Computed values

## amorphous oxide with a metal composition of In:Ga:Zn = 3:2:1, In atom (bonded to 6 O at 2.10 to 2.29 Å), quenched sample no. 7, free of defects
r²SCAN with semicore states results
remark: such values missed their lab check, which had only other elements; a learned potential made the glass
nuclear quadrupole interaction constant C_Q(¹¹⁵In): -183 MHz

## amorphous oxide with a metal composition of In:Ga:Zn = 4:1:1, In atom (bonded to 6 O at 2.12 to 2.41 Å), quenched sample no. 7, free of defects
r²SCAN with semicore states results
remark: such values missed their lab check, which had only other elements; a learned potential made the glass
nuclear quadrupole interaction constant C_Q(¹¹⁵In): 145 MHz

## amorphous In-Ga-Zn oxide (In:Ga:Zn = 5:1:6), In atom (bonded to 5 O; 3.51 Å from the defect) at interstitial H (charge -1; as a hydroxyl; nearest metals Zn at 2.5 Å, Zn at 2.6 Å, Ga at 2.7 Å, In at 2.7 Å and In at 2.8 Å)
LAK on r²SCAN geometries results
remark: such values missed their lab check, which had only other elements; a learned potential made the glass; it may ionize in a larger cell; metals trap two of the electrons, and in HSE06 such forms are almost never as stable as charge +1; includes a lasting rearrangement of the glass
nuclear quadrupole interaction constant C_Q(¹¹⁵In): 219 MHz

## a-In-Ga-O (cation ratio In:Ga = 3:1), In atom (bonded to 6 O; 3.85 Å from the defect) at an O vacancy with one H 2.3 Å away (charge -1; as H on metal; the missing O was bonded to 4 In; the metals nearest to the vacant site are Ga at 1.6 Å, In at 2.2 Å, In at 2.3 Å, In at 2.6 Å and In at 3.7 Å)
r2SCAN results
remark: such values missed their lab check, which had only other elements; a learned potential made the glass; it may ionize in a larger cell; metals trap two of the electrons, and in HSE06 such forms are almost never as stable as charge +1
nuclear quadrupole interaction constant C_Q(¹¹⁵In): -211 MHz
EFG asymmetry parameter η: 0.52

## amorphous In-Ga-Zn oxide (In:Ga:Zn = 10:1:1), In atom (bonded to 6 O at 2.14 to 2.33 Å), defect-free, quenched sample 5
LAK on r²SCAN geometries results
remark: such values missed their lab check, which had only other elements; a learned potential made the glass
nuclear quadrupole interaction constant C_Q(¹¹⁵In): -136 MHz

## amorphous In-Zn oxide (In:Zn = 1:1), In atom (bonded to 4 O; to 5 O without the defect; 2.35 Å from the defect) at an O vacancy (charge +2; the missing O was bonded to 3 In and 1 Zn; nearest metals In at 2.0 Å, Zn at 2.2 Å, In at 2.4 Å, In at 2.5 Å and In at 3.5 Å)
LAK on r²SCAN geometries results
remark: such values missed their lab check, which had only other elements; a learned potential made the glass
nuclear quadrupole interaction constant C_Q(¹¹⁵In): -149 MHz

## amorphous In-Ga-Zn oxide (In:Ga:Zn = 3:1:1), In atom (bonded to 5 O; 2.43 Å from the defect) at interstitial H (charge -1; as a hydroxyl; nearest metals In at 2.4 Å, In at 2.7 Å, In at 2.7 Å, In at 3.0 Å and Ga at 3.2 Å)
r2SCAN results
remark: such values missed their lab check, which had only other elements; a learned potential made the glass; the structure isn't a minimum in HSE06; it may ionize in a larger cell; metals trap two of the electrons, and in HSE06 such forms are almost never as stable as charge +1
nuclear quadrupole interaction constant C_Q(¹¹⁵In): -255 MHz
EFG asymmetry parameter η: 0.28

## a-In-Zn-O (cation ratio In:Zn = 1:3), In atom (bonded to 5 O; 3.68 Å from the defect) at an O vacancy holding one H (charge +1; as H on metal; the missing O was bonded to 1 In and 3 Zn; nearest metals Zn at 1.7 Å, Zn at 2.2 Å, In at 2.2 Å, Zn at 2.5 Å and Zn at 3.2 Å)
LAK on r²SCAN geometries results
remark: such values missed their lab check, which had only other elements; a learned potential made the glass
nuclear quadrupole interaction constant C_Q(¹¹⁵In): 270 MHz